When a cluster of 4 Pt atoms on the bare NiAl(110) surface (lowest-energy 2D structure, lying flat) is calculated with r2SCAN+rVV10, the d<sub>min</sub>(Pt-Pt) in the cluster is 2.68 Å, the shortest interatomic distance to Al in the surface is 2.39 Å, the cluster charge by Bader (QTAIM) partitioning is -4.24 e, the Hirshfeld-partitioned net spin moment on the supported cluster is 0.0 μB and the binding energy of the cluster to the surface, relative to the free cluster in the same frozen geometry (positive if bound) is 15.03 eV.
We ran r2SCAN+rVV10//rev-vdW-DF2 on the surface step WBr₅* + H* → WBr₄* + HBr* on Si-terminated tetragonal WSi₂(112) with 7.2 H per nm² already adsorbed (1.24 nm² cell) (remark: the same calculation in rev-vdW-DF2 missed its lab check on clean surfaces' barriers; the barrier may be too high, as the path starts above the reactants' lowest state; the layer rearranges into a higher form than its reference, and a lower one may exist) and found that its coverage-induced shift of the transition-state energy from its clean-surface value, both relative to the gas phase is 2.08 eV.
When an intermediate of the gas-phase ligand exchange HfH2(CH3O)2 + BH3 → HfH3(CH3O) + BH2OCH3 (singlet, with both the old and the new bonds) is calculated with PW6B95-D3(BJ)//ωB97X-D3(BJ) (remark: not checked against measurements), the enthalpy relative to the separated reactants at 298 K is -124.8 kJ/mol.
When Al on Si's site near the interface of nitrided SiO2 on the polar faces of 4H-SiC (interface 1, nitrided SiO<sub>2</sub> against the Si face ((0001)) of 4H-SiC, 5.8 Å into the 4H-SiC) is calculated with hybrid DFT (HSE06) (remark: one site in one model; shallow levels aren't counted), the stable charge state at the VBM of 4H-SiC is 0.00 e and the q(E<sub>F</sub> = E<sub>C</sub>), 4H-SiC is -1 e.
We ran r2SCAN on HSE06 geometries on a K<sub>Ga</sub> center in beta-Ga<sub>2</sub>O<sub>3</sub> (C2/m, No. 12) (charge +1, spin 3/2, on the Ga site with 4 O at a mean 1.84 Å, about C1 symmetry, nucleus: O with 3 Ga at 1.86 to 2.05 Å, 5.41 Å from the atom with the most spin) (remark: a lower, rearranged state exists) and found that its C<sub>Q</sub>(¹⁷O) is 1.46 MHz and its Voronoi spin population of the atom is 0.233 electrons.
When RhCl₃ adsorbed on Si-terminated RhSi(011) (MnP type, axes b < a < c) carrying 15.2 preadsorbed H per nm² (1.58 nm² cell) is calculated with rev-vdW-DF2 (remark: this method missed its lab check on clean surfaces; an adsorbed state may be short-lived; it may split as it lands), the weakening of adsorption relative to the clean surface (positive if weaker) is 1.17 eV.
When a Fe<sub>Y</sub> center in cubic Y<sub>2</sub>O<sub>3</sub> (charge -2, spin 3/2, on the Y site with 6 O at a mean 2.28 Å, about C1 symmetry, nucleus: O with 4 Y at 2.22 to 2.29 Å, 3.72 Å from the atom with the most spin) is calculated with hybrid DFT (HSE06) (remark: the sign means little, as η is near 1), the C<sub>Q</sub>(¹⁷O) is 0.86 MHz and the EFG asymmetry parameter η is 0.95.
We ran HISS on interstitial O near the SiO<sub>2</sub>/Si(001) interface (1.3 Å into the Si from interface 1, bonded to 2 Si at charge 0) (remark: one site in one model; shallow levels aren't counted; the defect moves or rebonds away from this site) and found that its Fermi-level-independent charge state within the band gap of Si is 0.00 e.
When the reaction O-AlEt2* + H2O → O-AlEt(OH)* + C2H6 (co-reactant's ligand exchange; following O-H* + AlEt3 → O-AlEt2* + C2H6; the grafted Al is bonded to two O of the surface) on hydroxylated m-HfO<sub>2</sub>(001) (7.6 bridging OH nm⁻²) (simulation cell of area 1.06 nm²) is calculated with RPBE//r2SCAN+rVV10 (remark: not checked against measurements), the adsorption energy prior to reaction (negative values indicate binding) is -0.32 eV, the energy of reaction ΔE<sub>r</sub> (reactants and products both separated) is -2.34 eV, the reaction energy ΔE from non-interacting reactants to adsorbed products, desorption not included is -2.07 eV and the energy cost of releasing the product molecule from the surface into the gas phase is -0.28 eV.
When an N atom (in NH2; bonded to 2 H, and to Ti of the surface; accepting an H bond from O) of the adsorbed product of the step NH3 → NH2* + H* (NH3 dissociates at a bond to H) on bare (110)-oriented surface of rutile-structured TiO<sub>2</sub> (coverage = 0.87/nm2) is calculated with PBEsol ΔSCF on r2SCAN+rVV10 geometries (remark: not checked against measurements; the product may have lower forms), the ΔE<sub>B</sub>(N 1s) relative to N bound to 3 H in NH<sub>3</sub>(g) is -1.98 eV.
When those unreacted O-H bonds that were held in place (4 per cell) around the step O-Ru(EtCp)* + N2H4 → O-Ru(NHNH2)* + EtCpH (earlier: Ru(EtCp)(dmpd) binds at O-H and loses dmpd as Hdmpd; dmpd = 2,4-dimethylpentadienyl) on α-cristobalite SiO<sub>2</sub>(101) surface with 4.9 single silanol groups per nm² (simulation cell of 1.6 nm²) is calculated with finite-field PBEsol (remark: not checked against measurements; another conformer than in r2SCAN+rVV10; the product may have lower forms; each bond is taken as a local mode), the sum of the infrared intensities of their stretching vibrations after the step, for light polarized along the surface normal is 17 km/mol.
We ran r2SCAN+rVV10 on a gain peak (mostly the C-C stretch of CH bonded to two C and Pt) in the infrared difference spectrum (after less before, reacting groups only, field normal to the surface, 20 cm-1 line width) of the step Pt(MeCp)Me3 → C9H15Pt* + H* (Pt(MeCp)Me3 dissociates at a C-H bond of the ring's methyl) on adsorbate-free Ir(111) (simulation cell of 1.0 nm²) (remark: such values missed their lab check in r2SCAN+rVV10; the product may have lower forms) and found that its harmonic frequency is 1392 cm^-1.
When Mo on Al's site in wurtzite AlN (P63mc) (charge +1, spin 1, about C3v symmetry, nucleus: Mo with 4 N at 1.96 to 2.06 Å, part of the defect and with the most spin) is calculated with DD-PBE0 on HSE06 geometries (remark: not checked against measurements), the ⁹⁵Mo nuclear quadrupole coupling constant is 0.02 MHz.
We ran DFT (PBEsol) on interstitial B in rutile GeO2 (P42/mnm) (charge +3) and found that its minimum principal value of the onsite force-constant tensor Φ<sub>ii</sub> of the boron atom is 23.5 eV/Å², its on-site force constant of B along the intermediate principal axis is 31.6 eV/Å² and its B self-force constant along the stiffest principal axis is 31.6 eV/Å².
We ran DFT (PBEsol) on the band of the S-H stretch of hydrogen-bonded SH2 bonded to Zn (one mode per cell) at the reacting site after the step S-H* + HfCl4 → S-HfCl3* + HCl on zinc-blende ZnS(110) with 1 ML of H<sub>2</sub>S (one per surface Zn), one-third dissociated into SH and H (simulation cell of 1.2 nm²) (remark: not checked against measurements; the product may have lower forms; rough, from few k-points) and found that its per-cell infrared absorption intensity summed over x and y in the surface plane is 3200 km/mol.
When a Fe<sub>i</sub> center in anosovite-type Ta<sub>3</sub>N<sub>5</sub> is calculated with hybrid DFT (HSE06), the d<sub>min</sub>(Fe–N), q = +4 is 1.86 Å, the d<sub>min</sub>(Fe–N), q = +3 is 2.17 Å, the d<sub>min</sub>(Fe–N), q = +2 is 2.24 Å and the d<sub>min</sub>(Fe–N), q = +1 is 2.25 Å.